Simulation summary

Ag<sub>3</sub>Sn (100) on Sr<sub>2</sub>B<sub>2</sub>O<sub>5</sub> (100)
functional: r2SCAN+rVV10
shortest interatomic distance across the interface: 2.36 Å
interfacial dipole: 2.11 eV